DFT results

We ran PBEsol + Landauer transport on Mg at the Σ11 (113)[1-10] symmetric tilt grain boundary in fcc Cu (substituting for Cu, 1.18 solute atoms per nm²) (remark: the same calculation in r2SCAN missed its lab check on pure metals' clean boundaries; may not be converged) and found that its specific resistance added to the clean boundary's is 0.0068 fΩ m², its specific resistance is 0.0719 fΩ m², its mean electron reflection probability is 7.56 % and its Landauer conductance per area is 1.051 ×10¹⁵ S/m². When a 6-layer stack of BN in Ab Bc Ab Bc Ab Bc stacking (sites lettered from the bottom, anions in capitals) is calculated with r2SCAN+rVV10 (remark: not checked against measurements), the mean electrostatic potential at layer 2's atoms minus layer 1's (from the bottom) is 139.4 mV, the electron transfer upward from layer 1 to layer 2 is -3.30 ×10¹² cm⁻², the mean electrostatic potential at layer 3's atoms minus layer 2's (from the bottom) is -114.3 mV, the electron transfer upward from layer 2 to layer 3 is 3.27 ×10¹² cm⁻², the mean electrostatic potential at layer 4's atoms minus layer 3's (from the bottom) is 117.0 mV and the electron transfer upward from layer 3 to layer 4 is -3.30 ×10¹² cm⁻². When a Ga atom (bonded to 4 O at 1.86 to 1.94 Å) in amorphous InGaZnO₄ with a low mass density of 5.24 g cm⁻³ (pristine, quenched model 2) is calculated with r2SCAN (remark: such values missed their lab check; a learned potential made the glass), the quadrupole coupling C_Q of ⁷¹Ga is 19.9 MHz and the field-gradient asymmetry η is 0.33. When the anti-phase boundary on the (110) plane in GaSb in F4̄3m, no. 216 (n = 10×10²⁰ cm⁻³) is calculated with PBEsol on r2SCAN geometries (remark: not checked against measurements), the fault energy is 160 mJ/m². We ran HSE06 on a complex of a N-on-O substitution and a vacancy on the Zn sublattice in wurtzite ZnO in P6₃mc, no. 186 (charge 0, spin 1/2, about C1 symmetry, nucleus: O with 1 N at 1.37 Å and 2 Zn at 2.06 to 2.07 Å, part of the defect, 1.37 Å from the atom with the most spin) (remark: this charge is never the stable one) and found that its principal ¹⁷O hyperfine value (smallest in size) is 5.19 MHz, its principal ¹⁷O hyperfine value (middle in size) is 8.41 MHz, its principal ¹⁷O hyperfine value (largest in size) is -114 MHz and its core-polarization part of the isotropic ¹⁷O hyperfine coupling is 32.5 MHz. We ran scalar-relativistic r2SCAN on an isolated pair of neutral Cr and Se atoms (lowest electronic state found) and found that its energy of the next electron configuration found above the lowest (0.25 Å apart) is 0.94 eV, its energy of the next electron configuration found above the lowest (0.35 Å apart) is 0.69 eV, its energy of the next electron configuration found above the lowest (0.7 Å apart) is 0.14 eV, its energy of the next electron configuration found above the lowest (0.8 Å apart) is 0.07 eV, its energy of the next electron configuration found above the lowest (0.9 Å apart) is 0.17 eV and its energy of the next electron configuration found above the lowest (1 Å apart) is 0.14 eV. We ran r2SCAN on extra O atom at an interstitial site near the amorphous SiO₂/amorphous InGaZnO₄ interface (depth 6.2 Å in a-InGaZnO₄ from interface 2, coordination: 1 In + 1 O + 1 Zn (q = +2), 2 Ga + 1 In + 1 Zn (q = -2)) (remark: one site in one model; the defect moves or rebonds away from this site; not converged with the cell's size; an unsure charge correction; the same calculation in HSE06 missed its lab check) and found that its effective correlation energy U (charge +1) is -0.15 eV. We ran transition-state theory on rev-vdW-DF2//r2SCAN+rVV10 on bis(ethylcyclopentadienyl)ruthenium adsorbed on a full inhibitor layer of aniline (bound by aniline → C6H6N* + ½ H2; 1.9 per nm²) on bare Ru(0001) slab (surface cell area 1.57 nm², p = 10 Pa) (remark: not checked against measurements; with estimated vibrations) and found that its log10 of the equilibrium fractional coverage by the intact molecule, ignoring reactions (250 °C) is -6.9. We ran PBEsol on r2SCAN+rVV10 geometries on a zero-bias MIM junction of FE Hf₀.₅Zr₀.₅O₂(001) (Pca2_1) with W(110) on both sides (8 cation planes thick, ordered alloy, bcc W strained to fit the film, abrupt single-domain model, polarization counted from cubic fluorite, with 1/2 O added for each outermost cation at its top interface, at the bottom electrode) (remark: the same calculation in r2SCAN+rVV10 missed its lab check; includes any change in the interface's bonding) and found that its change in the electron barrier on polarization switching (pointing away from the electrode minus toward it) is -0.32 eV. When a Zn atom (bonded to 5 O; 3.58 Å from the defect) at an O vacancy (charge 0; the missing O was bonded to 4 In; nearest metals In at 1.9 Å, In at 2.1 Å, In at 2.2 Å, In at 2.4 Å and Zn at 3.5 Å) in amorphous ternary oxide containing indium and zinc in a mole ratio of 1 to 1 is calculated with LAK on r2SCAN geometries (remark: such values missed their lab check; a learned potential made the glass; it may ionize in a larger cell), the quadrupole coupling C_Q of ⁶⁷Zn is -12.2 MHz. When a Te-on-O substitution in monoclinic ZrO₂ in P2₁/c, no. 14 (O site, CN = 3 (Zr), d_avg = 2.09 Å, M = 0 μB (q = +8), 1 μB (q = +7)) is calculated with HSE06 (remark: it has rearranged away from the named sites; one charge is never the lowest (negative U); an unsure charge correction; one vibration describes it poorly; such values missed their lab check), the Huang Rhys factor (charge +8, from the geometry of charge +7) is 59, the effective phonon energy (charge +8, along the +8/+7 configuration coordinate) is 33 meV, the Huang Rhys factor (charge +7, from the geometry of charge +8) is 69, the effective phonon energy (charge +7, along the +8/+7 configuration coordinate) is 29 meV and the emission width at 0 K (electron capture at charge +8) is 0.41 eV. We ran LDA on polar o-HfO₂ with 3.12% of the cations replaced by Ca and 1.56% of the O sites left vacant as compensation ((001) film, biaxial strain ε = -1%, one quasi-random cation arrangement in a Hf₃₁CaO₆₃ cell) (remark: not checked against measurements) and found that its computed band gap (counting any defect levels) is 3.61 eV. When tetragonal (P42/nmc) HfO₂:La with La at a cation-site fraction of 6.25% and compensating V_O at an O-site fraction of 1.56% (epitaxial constraint: polar phase (001), biaxial strain -3%, orientation of lowest energy for this phase, 1 SQS, Hf₃₀La₂O₆₃) is calculated with r2SCAN+rVV10 (remark: the tetragonal cell is distorted, and is tetragonal only on average), the volume per cation site is 32.54 Å³ and the mean in-plane stress (positive if tensile) is -13.1 GPa. We ran r2SCAN + Landauer transport on the Σ99 (7 7 10)[1-10] symmetric tilt grain boundary in bcc W (remark: this method missed its lab check; may not be converged) and found that its specific resistance is 1.24 fΩ m², its mean electron reflection probability is 51.1 % and its Landauer conductance per area is 0.4111 ×10¹⁵ S/m². When hexagonal MoS₂ (2H, P63/mmc) with 6.25% As occupancy of the S site (2.3×10²¹ As atoms/cm³) (bulk layered structure, superlattice of neutral dopant atoms, dopant-free r2SCAN+rVV10 cell parameters) is calculated with r2SCAN on r2SCAN+rVV10 geometries (remark: the same calculation in HSE06 missed its lab check), the change from spin-orbit coupling in the optical effective mass (undoped host with as many holes in rigid bands) is 0.0 %. When [Zn(H₂O)₆]²⁺ + CH₄N₂O ⇌ [Zn(CH₄N₂O)(H₂O)₅]²⁺ + H₂O in water (ligand, in any protonation state: urea) is calculated with ωB97M-V/SMD//B3LYP-D4 with 12 explicit outer waters (remark: this method missed its lab check; the method's mean absolute error on like measurements is 1.8 log units), the log10 of the binding constant at 25 °C is 0.4 and the standard Gibbs energy of reaction at 25 °C is -2.4 kJ/mol. We ran ωB97X-D3(BJ) on gaseous AlH2(EtCp) and found that its dipole moment is 2.02 D. We ran PBEsol on cubic rocksalt (B1) Al₀.₆₇Sc₀.₃₃N with 2.08% yttrium substitution on the cation sublattice (no applied stress, one SQS realization with cell contents Al₃₁Sc₁₆YN₄₈) (remark: the same calculation in r2SCAN+rVV10 missed its lab check) and found that its energy relative to the wurtzite phase is 38.6 meV per formula unit. When an N dangling bond (backed by two Si and one Ga) near the interface of Si3N4 on the polar faces of GaN (1.3 Å into the amorphous Si3N4 from interface 1, the Ga face, (0001), of GaN against Si3N4, total charge 0, reaction: N-H + H′2 → N-H′ + HH′) is calculated with RPBE + transition-state theory with a kT/h prefactor (remark: one path at one site in one model; an end point may not be fully relaxed; more than one step, with one saddle converged; not checked against measurements), the log10 of the zero-point-corrected forward rate per second (at 125 °C) is -1.0 and the log10 of the zero-point-corrected forward rate per second (at 400 °C) is 4.9. When a W atom (in F5W; bonded to 5 F, and to 2 Mo of the surface) of the adsorbed product of the step WF6 → WF5* + F* on bare Mo(110) (coverage 0.89 per nm²) is calculated with RPBE ΔSCF on r2SCAN+rVV10 geometries (remark: its lab check passed, but had no case like this; its calibration, in a metal, may not carry over; the product may have lower forms; less sure for a transition metal in a compound), the core-level W 4f7/2 binding energy (from the Fermi level, calibrated to one measured line) is 32.81 eV. When the gas-phase reaction B(tBu)3 → B(tBu)2 + tBu is calculated with r2SCAN-D4//PBE0-D3(BJ) (remark: not checked against measurements), the bond dissociation enthalpy at 298 K is 263.9 kJ/mol. When the reaction [C2F3O2]* + Ru(tmm)(CO)3 → [C2F3O2]Ru(tmm)(CO)2* + CO (Ru(tmm)(CO)3 = tricarbonyl(trimethylenemethane)ruthenium) at a full inhibitor layer of CF3COOH (bound by CF3COOH + OH* → C2O2F3* + H2O; 3.4 per nm²), less one molecule per cell, on amorphous SiO₂ with 4.1 OH/nm² (surface cell area 1.45 nm², p = 10 Pa) is calculated with transition-state theory on r2SCAN+rVV10 (remark: not checked against measurements; an unconfirmed saddle; one patch of a glass that a learned potential made; the slab has a lower form; with estimated vibrations), the Arrhenius activation energy of the reaction from the adsorbed state (250 °C) is 1.79 eV, the log10 of the prefactor of the reaction from the adsorbed state in s⁻¹ (250 °C) is 11.9, the log10 of the rate constant of the reaction from the adsorbed state in s⁻¹ (250 °C) is -5.3, the log10 of the reverse rate constant in s⁻¹ (250 °C) is 11.5 and the log10 of the reaction probability per collision (250 °C) is -17.7. We ran rev-vdW-DF2 on the reaction Ta(NH2)Cp(CO)* → TaCp(NH)(CO)* + H* on N-terminated ε-TaN(10-11) and found that its N-H distance in the transition state (breaking bond) is 1.47 Å, its magnitude of the transition state's imaginary frequency (rigid slab) is 1394 cm-1, its net Bader charge on the adsorbate in the transition state is -0.84 e and its zero-point correction to the forward barrier is -0.21 eV. When the reaction SiCl3F* → SiCl3* + F* on Si-terminated CoSi2(111) is calculated with rev-vdW-DF2 (remark: not checked against measurements), the reaction energy (each species adsorbed separately) is -0.55 eV. When the gas-phase dissociative ionization e⁻ + Sn(OMe) → Sn⁺ + OCH3 + 2 e⁻ is calculated with PBE0-D3(BJ)//ωB97X-D3(BJ) (remark: not checked against measurements), the thermochemical threshold energy at 0 K is 10.15 eV. We ran r2SCAN on r2SCAN+rVV10 geometries on a surface Hf atom (bonded to 6 O, and to O of the adsorbate; 1.8 Å below the adsorbate-free surface's top heavy atom) beside intact adsorbed iPrOH on hydroxylated monoclinic HfO₂(1̄11) surface (2.3 terminal OH/nm², 2.3 bridging OH/nm²) (θ = 0.76 nm⁻²) and found that its Bader charge of Hf (ground state) is 2.67 e and its Bader charge of Hf (with the core hole, counting its charge) is 2.81 e. When the breaking of the Si-N bond by HF₂⁻(aq) in SiN_x modeled as the cluster SiF₃-NH₂ (3 additional explicit H₂O, etchant at 1 mol L⁻¹, alternative pathway (associative) rather than the lowest found) is calculated with ωB97M-V/SMD//B3LYP-D4 (remark: this method missed its lab check; rough, as a constrained structure stands in for a saddle; ωB97M-V's Si-N barriers are far below those from measured etch rates), the Gibbs energy barrier at 25 °C (largest rise from the reactants or any minimum reached first) is 60.5 kJ/mol. When an O atom (of a hydroxyl; neighbours In at 2.07 Å (which has 6 O), In at 2.26 Å (6 O); H at 0.984 Å; 0.98 Å from the defect) at interstitial H (charge +1; as a hydroxyl; nearest metals Ga at 2.4 Å, In at 2.6 Å, In at 2.9 Å, In at 3.1 Å and In at 3.3 Å) in amorphous phase of In-Ga-Zn-O with 10:1:1 cation stoichiometry is calculated with HSE06 on r2SCAN geometries (remark: such values missed their lab check; a learned potential made the glass; includes a lasting rearrangement of the glass), the quadrupole coupling C_Q of ¹⁷O is -5.37 MHz and the field-gradient asymmetry η is 0.73. When nickel cluster (n = 5) on a bare MgO(100) substrate (lowest-energy 3D or upright configuration) is calculated with r2SCAN+rVV10, the shortest Ni-Ni distance within the cluster is 2.27 Å, the shortest distance to a surface O atom is 1.95 Å, the net Bader charge on the cluster is -0.43 e, the net Hirshfeld spin moment on the cluster is 2.3 μB and the adhesion energy against the free cluster frozen in this shape (positive if bound) is 3.96 eV. We ran binary-encounter-Bethe (BEB) theory on Hartree-Fock orbitals with an ωB97M-V threshold on gaseous SiCl3(dmp) (name: trichloro(3-dimethylaminopropyl)silane) (remark: not checked against measurements) and found that its total electron-impact ionization cross section at 70 eV is 26.6 Å², its total electron-impact ionization cross section at 100 eV is 25.8 Å², its total electron-impact ionization cross section at 200 eV is 20.3 Å², its total electron-impact ionization cross section at 500 eV is 11.8 Å² and its total electron-impact ionization cross section at 1000 eV is 7.13 Å². When initially bare Ni(100), after adsorbing 12.5 H per nm² (0.96 nm² cell) is calculated with r2SCAN+rVV10, the mean Bader charge (added H bonded to 4 Ni) is -0.26 e and the mean H-Ni bond length (added H bonded to 4 Ni) is 1.814 Å. We ran rev-vdW-DF2//r2SCAN+rVV10 on the reaction O-[C4H12NSi]* + MoO2Cl2 → O-MoOCl2(O[C4H12NSi])* at a full inhibitor layer of bis(dimethylamino)dimethylsilane (bound by SiMe2(NMe2)2 + H* → SiC4H12N* + C2H7N; 1.8 per nm²) on amorphous Al₂O₃ with 7.2 OH/nm² (slab cell with a surface area of 1.11 nm²) (remark: not checked against measurements; one patch of a glass that a learned potential made; the slab has a lower form) and found that its transition-state energy (relative to the separated reactants) is 0.71 eV, its activation barrier (from the adsorbed state) is 1.92 eV and its reaction energy (from the separated reactants to the adsorbed products) is -0.83 eV.